Simulation summary

compound & case & method & remark & result \\
\hline
monoclinic HfO₂(010) between molybdenum(110) electrodes & added N atom (bonded to 3 Mo at 2.08 to 2.26 Å and 2 Hf at 2.20 to 2.24 Å; 1.4 Å outside the electrode's outer plane) at N on O's site (1.4 Å outside the electrode's outer plane) in a stack & PBEsol ΔSCF on r2SCAN geometries & atoms' shifts narrowly missed their lab check; one small model of the interface; the oxide's binding energies are probably too high & Fermi-level-referenced N 1s binding energy (calibrated with one measured line) 397.25 eV \\
theta-Al₂O₃ & F-vacancy pair (F_O–V_O), charge 0, spin 1/2, on the O site with 3 Al at a mean 1.83 Å and the O site with 3 Al at a mean 1.79 Å, about C1 symmetry, nucleus: Al with 2 O at 1.82 to 1.85 Å and 1 Al at 2.46 Å, with the most spin & hybrid DFT (HSE06) & the isotropic part lacks core polarization & aluminum-27 A-tensor principal value closest to zero -19.0 MHz; intermediate-magnitude principal component of A(²⁷Al) -20.6 MHz; principal ²⁷Al hyperfine coupling of largest magnitude 80.9 MHz \\